Calculated properties

PET-MAD-S 1.6 (machine-learned potential) gives Hf2PdIr (Fm-3m) a volume of 17.7 Å³ per atom.

PBEsol+D3(BJ) gives InBi (P4/nmm) (remark: doubtful: it relaxed to a cell whose proportions differ from the given one's by over 8%) a formation energy of -0.02 eV per atom.